HSE06 ΔSCF on r2SCAN geometries gives a P–Ca defect pair (P_N–Ca_Ga) in GaN (charge +1, atom: P with 1 N at 1.82 Å, 3 Ga at 2.16 to 2.28 Å and 1 Ca at 2.64 Å, part of the defect) (remark: such values missed their lab check, which had only other elements) a P 2p BE shift referenced to the phosphorus-on-gallium defect with charge +2 of -4.25 eV. r2SCAN ΔSCF predicts that a P–Be defect pair (P_In–Be_In) in InP (charge +1, atom: P with 4 P at 2.24 to 2.26 Å, part of the defect) (remark: such values missed their lab check, which had only other elements; one k-point can split like atoms by about 0.3 eV) has a P 2p BE shift vs. pristine crystal of 3.49 eV, a P 2p initial-state CLS vs. defect-free bulk of 3.34 eV and a final-state contribution to the P 2p core-level shift relative to the perfect crystal of 0.15 eV.